Calculated properties

crystal  case  theory  remark  quadrupole coupling C_Q of ⁶⁷Zn [MHz]  field-gradient asymmetry η
reduced-density amorphous InGaZnO₄ (ρ = 4.75 g cm⁻³)  Zn atom (bonded to 3 O at 1.87 to 1.91 Å), no defects, quench #2  r2SCAN meta-GGA  such values missed their lab check; a learned potential made the glass  55.8  0.07